Computed values

Al-doped rutile TiO₂ with 2 Al replacing Ti and 1 O vacancy per 16 formula units (film orientation: (001), biaxial strain: +2%, space group: Cm, configuration: lowest in energy found, axes: ideal rutile with a ≤ b, conditions: single domain, 0 K, fixed strain) was studied in LDA (remark: the same calculation in r2SCAN+rVV10 missed its lab check; the rutile cell can't hold a distortion that may lower it; seems to include a switch that may be irreversible; the cell is polar, so this may be a frozen ferroelectric's response; r2SCAN+rVV10 missed a lab check of how strain shifts anatase's soft mode; undoped rutile TiO2 comes out much too soft), where its polarization induced by 1 MV/cm (normal to the film, in the softer sense) equals 28.89 μC/cm² and its energy density stored at 1 MV/cm (normal to the film, in the softer sense) equals 5.59 J/cm³.
rutile TiO2 with 1 Al for Ti and 1 F for O in 8 formula units (lowest arrangement found, (110) film at -2% biaxial strain, space group Cm, the ideal rutile cell's axes a ≤ b, single domain at 0 K and fixed strain) was studied in PBEsol (remark: the same calculation in r2SCAN+rVV10 missed its lab check; the field probably drives it into or near another form; the cell is polar, so this may be a frozen ferroelectric's response; r2SCAN+rVV10 missed a lab check of how strain shifts anatase's soft mode; undoped rutile TiO2 comes out much too soft), where its polarization induced by 1 MV/cm (normal to the film, in the softer sense) equals 11.04 μC/cm² and its energy density stored at 1 MV/cm (normal to the film, in the softer sense) equals 6.25 J/cm³.
perovskite SrTiO₃:La,Al (1 La_Sr + 1 Al_Ti per 4 f.u.) (lowest arrangement found, (111) film at 0% biaxial strain, space group P1, pseudocubic axes a ≤ b ≤ c, single domain at 0 K and fixed strain) was studied in LDA (remark: the same calculation in r2SCAN+rVV10 missed its lab check; functionals disagree on how polar it is; for one orientation of the dopants; the cell is polar, so this may be a frozen ferroelectric's response; r2SCAN+rVV10 missed a lab check of how strain shifts anatase's soft mode; omits the quantum motion that keeps real SrTiO3 non-polar), where its polarization induced by 1 MV/cm (normal to the film, in the softer sense) equals 9.14 μC/cm² and its energy density stored at 1 MV/cm (normal to the film, in the softer sense) equals 4.48 J/cm³.
Within PBEsol, Al-doped rutile TiO₂ with 2 Al replacing Ti and 1 O vacancy per 16 formula units (lowest arrangement found, (110) film strained 50% of the way to the lattice of SnO2, space group Cm, the ideal rutile cell's axes a ≤ b, single domain at 0 K and fixed strain) (remark: the same calculation in r2SCAN+rVV10 missed its lab check; the rutile cell can't hold a distortion that may lower it; for one orientation of the dopants; the cell is polar, so this may be a frozen ferroelectric's response; r2SCAN+rVV10 missed a lab check of how strain shifts anatase's soft mode; undoped rutile TiO2 comes out much too soft) is found to have a polarization induced by 1 MV/cm (normal to the film, in the softer sense) of 3.68 μC/cm² and an energy density stored at 1 MV/cm (normal to the film, in the softer sense) of 1.83 J/cm³.
Within LDA, rutile-type TiO₂ with 1 Hf substituted for Ti per 8 formula units ((101)-oriented film, in-plane lattice fixed to that of MoO₂, space group P1, axes as in undistorted rutile, single-domain state at 0 K, strain held fixed) (remark: the same calculation in r2SCAN+rVV10 missed its lab check; for one orientation of the dopants; the cell is polar, so this may be a frozen ferroelectric's response; r2SCAN+rVV10 missed a lab check of how strain shifts anatase's soft mode; undoped rutile TiO2 comes out much too soft) is found to have a polarization induced by 1 MV/cm (normal to the film, in the softer sense) of 14.11 μC/cm² and an energy density stored at 1 MV/cm (normal to the film, in the softer sense) of 6.31 J/cm³.
BaTiO₃ (perovskite) ((110) film at +2% biaxial strain, space group Cm, pseudocubic axes a ≤ b, single domain at 0 K and fixed strain) was studied in PBEsol (remark: the same calculation in r2SCAN+rVV10 missed its lab check; the cell is polar, so this may be a frozen ferroelectric's response; r2SCAN+rVV10 missed a lab check of how strain shifts anatase's soft mode), where its polarization induced by 1 MV/cm (normal to the film, in the softer sense) equals 4.11 μC/cm² and its energy density stored at 1 MV/cm (normal to the film, in the softer sense) equals 2.08 J/cm³.
CaTiO₃ (perovskite) ((111) film clamped to the lattice of SrRuO3, space group Pc, pseudocubic axes a ≤ b ≤ c, single domain at 0 K and fixed strain) was studied in PBEsol (remark: the same calculation in r2SCAN+rVV10 missed its lab check; the field probably drives it into or near another form; the cell is polar, so this may be a frozen ferroelectric's response; r2SCAN+rVV10 missed a lab check of how strain shifts anatase's soft mode; r2SCAN+rVV10 overestimates undoped CaTiO3's permittivity), where its polarization induced by 1 MV/cm (normal to the film, in the softer sense) equals 28.21 μC/cm² and its energy density stored at 1 MV/cm (normal to the film, in the softer sense) equals 16.01 J/cm³.
Al-doped rutile TiO₂ with 2 Al replacing Ti and 1 O vacancy per 8 formula units (film orientation: (110), biaxial strain: 0%, space group: Cm, configuration: lowest in energy found, axes: ideal rutile with a ≤ b, conditions: single domain, 0 K, fixed strain) was studied in LDA (remark: the same calculation in r2SCAN+rVV10 missed its lab check; r2SCAN+rVV10 missed a lab check of how strain shifts anatase's soft mode; undoped rutile TiO2 comes out much too soft), where its polarization induced by 1 MV/cm (normal to the film, in the softer sense) equals 3.39 μC/cm² and its energy density stored at 1 MV/cm (normal to the film, in the softer sense) equals 1.78 J/cm³.
Ga-doped rutile TiO₂ with 2 Ga replacing Ti and 1 O vacancy per 8 formula units (lowest-energy config. found, film: (110), biaxial strain: 0%, SG P1, axes: ideal rutile with a ≤ b, single domain, const. strain, T = 0 K) was studied in PBEsol (remark: the same calculation in r2SCAN+rVV10 missed its lab check; functionals disagree on whether it's polar; for one orientation of the dopants; the cell is polar, so this may be a frozen ferroelectric's response; r2SCAN+rVV10 missed a lab check of how strain shifts anatase's soft mode; undoped rutile TiO2 comes out much too soft), where its polarization induced by 1 MV/cm (normal to the film, in the softer sense) equals 10.77 μC/cm² and its energy density stored at 1 MV/cm (normal to the film, in the softer sense) equals 5.70 J/cm³.
Within PBEsol, rutile-type TiO₂ with 1 Hf substituted for Ti per 8 formula units ((101)-oriented film, in-plane lattice fixed to that of SnO₂, space group P1, axes as in undistorted rutile, single-domain state at 0 K, strain held fixed) (remark: the same calculation in r2SCAN+rVV10 missed its lab check; for one orientation of the dopants; the cell is polar, so this may be a frozen ferroelectric's response; r2SCAN+rVV10 missed a lab check of how strain shifts anatase's soft mode; undoped rutile TiO2 comes out much too soft) is found to have a polarization induced by 1 MV/cm (normal to the film, in the softer sense) of 11.24 μC/cm² and an energy density stored at 1 MV/cm (normal to the film, in the softer sense) of 5.61 J/cm³.
rutile-structured TiO₂ ((101) film strained 25% of the way to the lattice of MoO2, space group P1, the ideal rutile cell's axes, single domain at 0 K and fixed strain) was studied in PBEsol (remark: the same calculation in r2SCAN+rVV10 missed its lab check; its symmetry isn't settled; r2SCAN+rVV10 missed a lab check of how strain shifts anatase's soft mode; undoped rutile TiO2 comes out much too soft), where its polarization induced by 1 MV/cm (normal to the film, in the softer sense) equals 35.65 μC/cm² and its energy density stored at 1 MV/cm (normal to the film, in the softer sense) equals 11.98 J/cm³.
Within LDA, Al-doped rutile TiO₂ with 2 Al replacing Ti and 1 O vacancy per 8 formula units (most stable configuration found, (101)-oriented film coherently strained on RuO₂, P1 symmetry, axes of the ideal rutile cell, monodomain, 0 K, fixed strain) (remark: the same calculation in r2SCAN+rVV10 missed its lab check; r2SCAN+rVV10 missed a lab check of how strain shifts anatase's soft mode; undoped rutile TiO2 comes out much too soft) is found to have a polarization induced by 1 MV/cm (normal to the film, in the softer sense) of 5.18 μC/cm² and an energy density stored at 1 MV/cm (normal to the film, in the softer sense) of 2.58 J/cm³.